alpha-MoSi2 in I4/mmm, (001)-oriented surface, 3.9 Å film by DFT (PBEsol) → surface energy γ 2.6 J/m^2